Simulation summary

the oxidation of the Ge-H bond in the SiGe cluster model GeH(SiH3)F-H by aqueous peracetic acid (explicit solvation by 3 extra waters, 1 molar etchant, oxidation in more than one elementary step) was studied in r2SCAN-D4/SMD//B3LYP-D4 (remark: this method missed its lab check; the change with temperature is unreliable; B3LYP-D4 and ωB97M-V disagree, so the saddle may be misplaced; ωB97M-V's barriers for Ge and SiGe are far above those from measured etch rates), where its log10 of the Eyring rate per bond in s⁻¹ (80 °C, 1 mol/L of etchant) equals 2.4.